## Cd2Ge3 (C2/m)
PBEsol results
mean distance from the Cd site to its 9 nearest neighbours: 2.988 Å